Within r²SCAN+rVV10, P21/c Bi2O3(010) on R-3m Sb2Te3(0001) is found to have a work of separation per unit area of 0.271 J/m², a minimum interfacial distance of 3.14 angstrom and an interface dipole (ID) of -0.133 eV.